Calculated properties

compound	system	functional	remark	result
polar orthorhombic (Pca21) HfO2	(111) film at 0% biaxial strain, uniform polarization reversal with oxygen crossing the cation planes, through Pbcm	r2SCAN	not checked against measurements	switching barrier 184.4 meV per formula unit; spontaneous polarization (half the charge switched along c) 69.3 μC/cm²
Lu-doped wurtzite Al0.75Sc0.25N with Lu on 8.33% of cation sites	stress-free, one quasi-random Al32Sc12Lu4N48 cell, uniform polarization reversal through the layered hexagonal structure	r2SCAN+rVV10	not checked against measurements	switching barrier 110.1 meV per formula unit; energy of the reversed state relative to the start, with the dopants left in place 12.6 meV per formula unit; spontaneous polarization (half the charge switched along c) 109.7 μC/cm²
Y-doped wurtzite Al0.67Sc0.33N with Y on 8.33% of cation sites	stress-free, one quasi-random Al28Sc16Y4N48 cell, uniform polarization reversal through the layered hexagonal structure	r2SCAN	not checked against measurements	switching barrier 99.3 meV per formula unit; energy of the reversed state relative to the start, with the dopants left in place 4.2 meV per formula unit
Mg-doped wurtzite ZnO with Mg on 66.7% of cation sites	(0001) film at 0% biaxial strain, one quasi-random Mg32Zn16O48 cell, lowest unconstrained path found for polarization reversal in 48 formula units	PBEsol	not checked against measurements	switching barrier 53.5 meV per formula unit
La-doped wurtzite Al0.75Sc0.25N with La on 8.33% of cation sites	(0001) film at -3% biaxial strain, one quasi-random Al32Sc12La4N48 cell, lowest unconstrained path found for polarization reversal in 48 formula units	r2SCAN	not checked against measurements	switching barrier 54.5 meV per formula unit
cerium-doped ZrO2 in the polar Pca2_1 phase, Ce on 6.25% of cation sites	stress-free, one quasi-random Zr30Ce2O64 cell, uniform polarization reversal through the tetragonal structure	r2SCAN	not checked against measurements	switching barrier 32.5 meV per formula unit; energy of the reversed state relative to the start, with the dopants left in place 2.7 meV per formula unit; spontaneous polarization (half the charge switched along c) 48.9 μC/cm²
polar orthorhombic (Pca21) ZrO2 with Gd on 6.25% of the cation sites and compensating vacancies on 1.56% of the O sites	(111) film at +1% biaxial strain, one quasi-random Zr30Gd2O63 cell, uniform polarization reversal through the tetragonal structure	PBEsol	not checked against measurements; the tetragonal structure is distorted	switching barrier 25.5 meV per formula unit; energy of the reversed state relative to the start, with the dopants left in place 11.2 meV per formula unit; spontaneous polarization (half the charge switched along c) 46.3 μC/cm²
wurtzite AlN doped with 25% Sc on the cation sites, with the dopants aligned in continuous columns along the c axis	stress-free, Al36Sc12N48 cell, uniform polarization reversal through the layered hexagonal structure	HSE06 on r2SCAN+rVV10 geometries	not checked against measurements	switching barrier 132.9 meV per formula unit